formula; system; functional; remark; result
bare Ru(0001) surface; "reaction C8H10N* + H2 → PhNMe2 + H* at a full inhibitor layer of N,N-dimethylaniline (bound by PhNMe2 → C8H10N* + ½ H2; 1.9 per nm²), 1.57 nm² supercell"; RPBE//r2SCAN+rVV10; r2SCAN+rVV10 missed its lab check on layers' densities and losses; "reaction energy from the separated reactants to the adsorbed products -0.44 eV; reaction energy including product desorption, relative to the separated reactants -1.26 eV; gaseous product desorption energy -0.83 eV"
bare Cu(110) surface; "reaction MoO2Cl2 → MoO2Cl* + Cl* at a full inhibitor layer of (dimethylamino)trimethylsilane (bound by SiMe3(NMe2) → SiC5H14N* + ½ H2; 1.9 per nm²), 1.08 nm² supercell"; optB88-vdW//r2SCAN+rVV10; not checked against measurements; reaction energy from the separated reactants to the adsorbed products -1.56 eV
4H-SiC(0001) slab with every top-layer silicon atom terminated by one hydrogen atom; reaction Si-H* + Hf(MeCp)2Me(OMe) → Si-OMe* + HfH(MeCp)2Me (Hf(MeCp)2Me(OMe) = methoxo(methyl)bis(methylcyclopentadienyl)hafnium), 0.98 nm² supercell; ωB97M-V//r2SCAN+rVV10; "not checked against measurements; on the hexagonally stacked one of this polytype's two terraces"; "reaction energy from the separated reactants to the adsorbed products -0.45 eV; reaction energy including product desorption, relative to the separated reactants 0.36 eV; gaseous product desorption energy 0.82 eV"
Si(100)-(2×1), with one OH and one H on each dimer, and every OH on the same side of the row; "reaction Si-H* + RuCp2 → Si-Ru(C5H5)* + CpH (with further changes of bonds; RuCp2 = bis(cyclopentadienyl)ruthenium), 1.18 nm² cell"; rev-vdW-DF2//r2SCAN+rVV10; "not checked against measurements; other bonds change too"; reaction energy including product desorption, relative to the separated reactants 0.53 eV
amorphous SiO2 with 4.1×10¹⁴ OH/cm²; reaction Co(CO)3(NO) → Co(CO)2(NO)* + CO, 1.45 nm² supercell; ωB97M-V//r2SCAN+rVV10; "not checked against measurements; its electronic state is in doubt; one patch of a glass that a learned potential made; the slab has a lower form"; "reaction energy from the separated reactants to the adsorbed products 0.35 eV; reaction energy including product desorption, relative to the separated reactants 0.47 eV; gaseous product desorption energy 0.12 eV"
disordered RuO2 layer on Ru(0001), with 3.8 OH per nm² (a model of ruthenium's native oxide), carrying the product of O-H* + Ru(tmm)(CO)3 → O-Ru(CO)3(tmm·H)*; reaction Ru(CO)3(tmm·H)* + H2 → RuH(CO)3* + tmm·H2, 1.57 nm² supercell; r2SCAN+rVV10; "not checked against measurements; one patch of a glass that a learned potential made"; "reaction energy from the separated reactants to the adsorbed products -0.72 eV; reaction energy including product desorption, relative to the separated reactants 0.81 eV; E(separated products) − E(separated reactants), with the surface annealed 0.27 eV; gaseous product desorption energy 1.54 eV"
clean (100)-oriented TiN surface; "reaction Co(CO)3(NO) → Co(CO)3* + NO* at a full inhibitor layer of butanethiol (bound by BuSH → C4H9S* + ½ H2; 5.6 per nm²), 1.78 nm² supercell"; r2SCAN+rVV10; "not checked against measurements; other bonds change too; the inhibitors move aside, over an unknown barrier; the reference layer relaxed to a lower form"; reaction energy from the separated reactants to the adsorbed products 1.83 eV
amorphous WO3 with 4.1 OH per nm² (a model of tungsten's native oxide), carrying the product of Ru(PhEt)(Et-chd) → Ru(PhEt)* + Et-chd; reaction Ru(PhEt)* + H2 → Ru(H2)* + PhEt, 1.46 nm² supercell; optB88-vdW//r2SCAN+rVV10; "not checked against measurements; its electronic state is in doubt; one patch of a glass that a learned potential made; the precursor's own reaction is doubtful"; reaction energy including product desorption, relative to the separated reactants 2.21 eV
hydroxylated monoclinic HfO2(-111) slab with a terminal OH density of 2.3 nm⁻² and a bridging OH density of 2.3 nm⁻²; "reaction Hf(NEtMe)4 → Hf(NEtMe)3* + NEtMe* (with further changes of bonds; Hf(NEtMe)4 = tetrakis(ethylmethylamido)hafnium), 1.31 nm² supercell"; ωB97M-V//r2SCAN+rVV10; "not checked against measurements; other bonds change too"; E(adsorbed products) − E(separated reactants), with the surface annealed -3.45 eV
a-Ta2O5 (4.7 OH nm⁻²) holding the O-Ru(C5H5)(CO)2* left by the reaction of dicarbonyl(cyclopentadienyl)ethylruthenium with O-H*, which releases C2H6; reaction Ru(C5H5)(CO)2* + H2 → RuH(CO)2* + CpH, 1.27 nm² supercell; optB88-vdW//r2SCAN+rVV10; "not checked against measurements; one patch of a glass that a learned potential made; other bonds change too; the gaseous product is hardly bound there; the slab has a lower form"; reaction energy from the separated reactants to the adsorbed products 1.19 eV
clean (100)-oriented TiC surface; "reaction RuCp2 → C10H9Ru* + H* (by C-H scission; RuCp2 = bis(cyclopentadienyl)ruthenium), 1.21 nm² supercell"; rev-vdW-DF2//r2SCAN+rVV10; not checked against measurements; E(adsorbed products) − E(separated reactants), with the surface annealed -1.25 eV
amorphous MoO3 with 4.1 OH per nm² (a model of molybdenum's native oxide), carrying the product of O-H* + Ru(dmpd)2 → O-Ru(dmpd)* + Hdmpd; reaction Ru(dmpd)* + H2 → RuH* + Hdmpd, 1.46 nm² supercell; HSE06-D3(BJ)//r2SCAN+rVV10; "not checked against measurements; its electronic state is in doubt; one patch of a glass that a learned potential made; the precursor's own reaction is doubtful"; reaction energy including product desorption, relative to the separated reactants 2.13 eV
O-precovered W(110) (θ = 0.5 ML, threefold hollows, 2×1 structure); "reaction HfCl4 → HfCl3* + Cl* at a full inhibitor layer of (dimethylamino)trimethylsilane (bound by SiMe3(NMe2) → SiC3H9* + C2H6N*; 1.2 per nm²), 1.70 nm² supercell"; optB88-vdW//r2SCAN+rVV10; not checked against measurements; reaction energy from the separated reactants to the adsorbed products -1.26 eV
bare Co(0001); "reaction Ru(EtCp)2 → C14H17Ru* + H* (by C-H scission; Ru(EtCp)2 = bis(ethylcyclopentadienyl)ruthenium) at a full inhibitor layer of trimethoxy(propyl)silane (bound by Si(nPr)(OMe)3 → SiC6H15O3* + ½ H2; 1.4 per nm²), 1.47 nm² cell"; rev-vdW-DF2//r2SCAN+rVV10; "not checked against measurements; the inhibitors move aside, over an unknown barrier"; reaction energy from the separated reactants to the adsorbed products -0.45 eV
OH-covered wurtzite CoO(0001) (5.7 bridging OH/nm²) as a model for the native oxide on Co; "reaction [C4H10O3P]* + Ru(tmm)(CO)3 → [C4H10O3P]Ru(tmm)(CO)2* + CO (Ru(tmm)(CO)3 = tricarbonyl(trimethylenemethane)ruthenium) at a full inhibitor layer of butylphosphonic acid (bound by BuPO3H2 → PC4H10O3* + H*; 2.8 per nm²), 1.40 nm² supercell"; rev-vdW-DF2//r2SCAN+rVV10; "not checked against measurements; this method nearly closes the oxide's gap"; "reaction energy from the separated reactants to the adsorbed products 0.96 eV; reaction energy including product desorption, relative to the separated reactants 0.91 eV"
bare W-terminated (0001) surface of WC; reaction HfCp(NMe2)3 → Hf(C5H5)(NMe2)2* + NMe2* (HfCp(NMe2)3 = (cyclopentadienyl)tris(dimethylamido)hafnium), 0.88 nm² supercell; rev-vdW-DF2//r2SCAN+rVV10; not checked against measurements; reaction energy from the separated reactants to the adsorbed products -2.45 eV
amorphous TiO2 with 4.1 OH per nm², carrying the product of O-H* + Ru(chd)(CO)3 → O-Ru(CO)3(chd·H)*; reaction Ru(CO)3(chd·H)* + H2 → Ru(CO)2(chd·H)(H2)* + CO, 1.46 nm² supercell; rev-vdW-DF2//r2SCAN+rVV10; "not checked against measurements; one patch of a glass that a learned potential made"; "reaction energy from the separated reactants to the adsorbed products 0.90 eV; reaction energy including product desorption, relative to the separated reactants 1.03 eV; gaseous product desorption energy 0.13 eV"
bare Pt(111) surface; reaction HfCp(NMe2)3 → Hf(C5H5)(NMe2)2* + NMe2* (HfCp(NMe2)3 = (cyclopentadienyl)tris(dimethylamido)hafnium), 1.07 nm² supercell; rev-vdW-DF2//r2SCAN+rVV10; "not checked against measurements; its electronic state is in doubt; other bonds change too"; reaction energy from the separated reactants to the adsorbed products -2.54 eV
hydroxylated hexagonal La2O3(0001) (10.0 OH/nm²); "reaction Ru(tmm)(CO)3 → RuC7H6O3* (in which the surface's O-H bond parts; Ru(tmm)(CO)3 = tricarbonyl(trimethylenemethane)ruthenium) at a full inhibitor layer of aniline (bound by aniline + OH* → C6H6N* + H2O; 3.3 per nm²), 1.20 nm² supercell"; HSE06-D3(BJ)//r2SCAN+rVV10; "not checked against measurements; includes a rearrangement of the surface; other bonds change too; the inhibitors move aside, over an unknown barrier; the slab has a lower form; the surface has many forms, and lower ones may exist"; reaction energy from the separated reactants to the adsorbed products -0.63 eV
bare Mo(110); "reaction [C7H15F3NSi]* + MoCl5 → Cl* + [C7H15F3NSi]MoCl4* at a full inhibitor layer of (dimethylamino)dimethyl(3,3,3-trifluoropropyl)silane (bound by SiMe2(C2H4CF3)(NMe2) → SiC7H15NF3* + ½ H2; 2.0 per nm²), 1.54 nm² cell"; rev-vdW-DF2//r2SCAN+rVV10; not checked against measurements; reaction energy from the separated reactants to the adsorbed products -3.97 eV
amorphous InGaZnO4 with 6.9×10¹⁴ OH/cm²; reaction O-H* + HfCp(NMe2)3 → O-Hf(C5H5)(NMe2)2* + HNMe2 (HfCp(NMe2)3 = (cyclopentadienyl)tris(dimethylamido)hafnium), 1.16 nm² supercell; HSE06-D3(BJ)//r2SCAN+rVV10; "not checked against measurements; one patch of a glass that a learned potential made; the slab has a lower form"; "reaction energy from the separated reactants to the adsorbed products -2.33 eV; reaction energy including product desorption, relative to the separated reactants -1.82 eV; gaseous product desorption energy 0.50 eV"
H/Si0.5Ge0.5(100)-(2×1) (two H per dimer, one on each atom); reaction Ge-H* + SiCl4 → Ge-SiCl3* + HCl, 1.22 nm² supercell; rev-vdW-DF2//r2SCAN+rVV10; "not checked against measurements; one random arrangement of the alloy; other bonds change too"; "reaction energy from the separated reactants to the adsorbed products 0.06 eV; reaction energy including product desorption, relative to the separated reactants 0.21 eV; gaseous product desorption energy 0.15 eV"
Cu2O(100) with 5.6 bridging OH per nm² (a model of copper's native oxide), carrying the product of O-H* + Ru(EtCp)(NC4H4) → O-Ru(EtCp)* + pyrrole; reaction Ru(EtCp)* + H2 → RuH(EtCp)* + H* (with that H on an atom that held the fragment), 1.43 nm² supercell; rev-vdW-DF2//r2SCAN+rVV10; "not checked against measurements; the precursor's own reaction is doubtful"; reaction energy from the separated reactants to the adsorbed products 0.58 eV
β-Si3N4(0001) with 6.0 OH and 6.0 NH per nm², carrying the product of O-H* + Mo(C6H6)2 → O-Mo(C6H6)(C6H6·H)*; reaction Mo(C6H6)(C6H6·H)* + H2 → Mo(C6H6·H)(H2)* + C6H6 (with the co-reactant's H-H bond parted), 1.50 nm² cell; r2SCAN+rVV10; "not checked against measurements; the slab has a lower form"; "reaction energy from the separated reactants to the adsorbed products 0.03 eV; reaction energy including product desorption, relative to the separated reactants 0.39 eV; gaseous product desorption energy 0.36 eV"